Within rev-vdW-DF2//r²SCAN+rVV10, the etch step Cl(g) → Cl (on the site's own Si), with the surface's Ge-Si parted (the first reaction of Cl• near the Si-Si back bond of (*Ge)(*Si)SiCl2; once the site has reacted with 1 Cl2) on Si0.5Ge0.5(100)-(2×1), with one Cl on each dimer atom (1.22 nm² supercell) (remark: r2SCAN+rVV10 missed its lab check on barriers; another bond may react more easily; includes the strain of a crowded layer; one random arrangement of the alloy; semilocal DFT tends to lower or remove radicals' barriers; the etchant has already bound at the start; the saddle covers only part of the step; the saddle may be that of another motion) is found to have a reverse reaction barrier of 1.09 eV. Within HSE06-D3(BJ)//r²SCAN+rVV10, the reaction O-H* + SiMe2(NMe2)2 → O-SiMe2(NMe2)* + HNMe2 (first ligand exchange) on amorphous SiO2 with 4.1 OH per nm² (1.45 nm² cell) (remark: r2SCAN+rVV10 missed its lab check on barriers; a higher saddle may lie on the way; one patch of a glass that a learned potential made; other bonds change too; the saddle covers only a later part of the step; the saddle covers only part of the step) is found to have an activation energy of the reverse reaction starting from the adsorbed products of 1.06 eV. Within RPBE//r²SCAN+rVV10, the etch step (*Si)2(*SiCl)SiCl + Cl(g) → (*Si)2SiCl2 + *SiCl• (Cl• breaking the Si-Si dimer bond; biaxially strained by -2%) on Si(100)-(2×1):Cl with one Cl on each dimer atom (1.14 nm² supercell) (remark: r2SCAN+rVV10 missed its lab check on barriers; a barrierless path may exist; semilocal DFT tends to lower or remove radicals' barriers; the saddle may be that of another motion) is found to have a reverse activation energy from an intermediate of 0.82 eV.